* a free-standing (001) film of 6 cation layers cut from monoclinic (P21/c) HfO2, 2×1 cell, bare, doped with 1 Ti for Hf per 53 Å² cell, dopants in the outermost cation layer: LDA on r²SCAN+rVV10 geometries (remark: the same calculation in r2SCAN+rVV10 missed its lab check; includes a lasting rearrangement of the host) segregation energy, E(Ti at this site) − E(Ti at film center) -1.003 eV per Ti